DFT results

Within r²SCAN+rVV10, amorphous Si40Al31Ti19B10 oxide (remark: a learned potential made the glass) is found to have a harmonic heat capacity (100 K) of 0.259 J/(g K), a harmonic heat capacity (150 K) of 0.414 J/(g K), a harmonic heat capacity (200 K) of 0.545 J/(g K), a harmonic heat capacity (250 K) of 0.653 J/(g K), a harmonic heat capacity (300 K) of 0.741 J/(g K) and a harmonic heat capacity (400 K) of 0.872 J/(g K).

Within r²SCAN+rVV10, amorphous Ta89Hf11 oxide (remark: a learned potential made the glass) is found to have a harmonic heat capacity (100 K) of 0.127 J/(g K), a harmonic heat capacity (150 K) of 0.184 J/(g K), a harmonic heat capacity (200 K) of 0.229 J/(g K), a harmonic heat capacity (250 K) of 0.263 J/(g K), a harmonic heat capacity (300 K) of 0.289 J/(g K) and a harmonic heat capacity (400 K) of 0.323 J/(g K).

Ge35Te17Se48 glass (at.%) was studied in r²SCAN+rVV10 (remark: a learned potential made the glass), where its harmonic heat capacity (100 K) equals 0.205 J/(g K), its harmonic heat capacity (150 K) equals 0.244 J/(g K), its harmonic heat capacity (200 K) equals 0.263 J/(g K), its harmonic heat capacity (250 K) equals 0.273 J/(g K), its harmonic heat capacity (300 K) equals 0.279 J/(g K) and its harmonic heat capacity (400 K) equals 0.285 J/(g K).

amorphous Ge14Te73Se13 was studied in r²SCAN+rVV10 (remark: a learned potential made the glass), where its harmonic heat capacity (500 K) equals 0.217 J/(g K) and its harmonic heat capacity (600 K) equals 0.218 J/(g K).

amorphous Ge16Te63Se21 was studied in r²SCAN+rVV10 (remark: a learned potential made the glass), where its harmonic heat capacity (500 K) equals 0.227 J/(g K) and its harmonic heat capacity (600 K) equals 0.228 J/(g K).

(Al2O3)0.379(GeO2)0.552(SiO2)0.069 glass was studied in r²SCAN+rVV10 (remark: a learned potential made the glass), where its harmonic heat capacity (100 K) equals 0.211 J/(g K), its harmonic heat capacity (150 K) equals 0.344 J/(g K), its harmonic heat capacity (200 K) equals 0.456 J/(g K), its harmonic heat capacity (250 K) equals 0.548 J/(g K), its harmonic heat capacity (300 K) equals 0.620 J/(g K) and its harmonic heat capacity (400 K) equals 0.721 J/(g K).

Within r²SCAN+rVV10, As37Te17Se46 glass (at.%) (remark: a learned potential made the glass) is found to have a harmonic heat capacity (500 K) of 0.286 J/(g K) and a harmonic heat capacity (600 K) of 0.287 J/(g K).

Si52C23H18B7 glass (mass density 1.902 g cm⁻³) was studied in r²SCAN+rVV10 (remark: a learned potential made the glass), where its harmonic heat capacity (500 K) equals 1.07 J/(g K) and its harmonic heat capacity (600 K) equals 1.13 J/(g K).

Within r²SCAN+rVV10, amorphous Sn51In41W8 oxide (remark: a learned potential made the glass) is found to have a harmonic heat capacity (100 K) of 0.157 J/(g K), a harmonic heat capacity (150 K) of 0.229 J/(g K), a harmonic heat capacity (200 K) of 0.286 J/(g K), a harmonic heat capacity (250 K) of 0.328 J/(g K), a harmonic heat capacity (300 K) of 0.359 J/(g K) and a harmonic heat capacity (400 K) of 0.399 J/(g K).

Within r²SCAN+rVV10, (Al2O3)0.639(TiO2)0.361 glass (remark: a learned potential made the glass) is found to have a harmonic heat capacity (100 K) of 0.222 J/(g K), a harmonic heat capacity (150 K) of 0.390 J/(g K), a harmonic heat capacity (200 K) of 0.538 J/(g K), a harmonic heat capacity (250 K) of 0.658 J/(g K), a harmonic heat capacity (300 K) of 0.751 J/(g K) and a harmonic heat capacity (400 K) of 0.879 J/(g K).

Within r2SCAN, glassy Ni72Pt28 (at.%) (remark: a learned potential made the glass) is found to have a harmonic heat capacity (500 K) of 0.252 J/(g K) and a harmonic heat capacity (600 K) of 0.253 J/(g K).

Within r²SCAN+rVV10, (HfO2)0.684(La2O3)0.243(Al2O3)0.072 glass (remark: a learned potential made the glass) is found to have a harmonic heat capacity (100 K) of 0.139 J/(g K), a harmonic heat capacity (150 K) of 0.201 J/(g K), a harmonic heat capacity (200 K) of 0.248 J/(g K), a harmonic heat capacity (250 K) of 0.282 J/(g K), a harmonic heat capacity (300 K) of 0.306 J/(g K) and a harmonic heat capacity (400 K) of 0.337 J/(g K).

Ge21As20S59 glass (at.%) was studied in r²SCAN+rVV10 (remark: a learned potential made the glass), where its harmonic heat capacity (100 K) equals 0.267 J/(g K), its harmonic heat capacity (150 K) equals 0.350 J/(g K), its harmonic heat capacity (200 K) equals 0.402 J/(g K), its harmonic heat capacity (250 K) equals 0.433 J/(g K), its harmonic heat capacity (300 K) equals 0.453 J/(g K) and its harmonic heat capacity (400 K) equals 0.475 J/(g K).

Within r²SCAN+rVV10, B47N41C7H5 glass (mass density 2.951 g cm⁻³) (remark: a learned potential made the glass) is found to have a harmonic heat capacity (500 K) of 1.36 J/(g K) and a harmonic heat capacity (600 K) of 1.53 J/(g K).

Within r²SCAN+rVV10, amorphous Al50Si50 oxide (remark: a learned potential made the glass) is found to have a harmonic heat capacity (100 K) of 0.254 J/(g K), a harmonic heat capacity (150 K) of 0.415 J/(g K), a harmonic heat capacity (200 K) of 0.552 J/(g K), a harmonic heat capacity (250 K) of 0.667 J/(g K), a harmonic heat capacity (300 K) of 0.761 J/(g K) and a harmonic heat capacity (400 K) of 0.900 J/(g K).

amorphous Zn38Sn37In25 oxide was studied in r²SCAN+rVV10 (remark: a learned potential made the glass), where its harmonic heat capacity (500 K) equals 0.464 J/(g K) and its harmonic heat capacity (600 K) equals 0.478 J/(g K).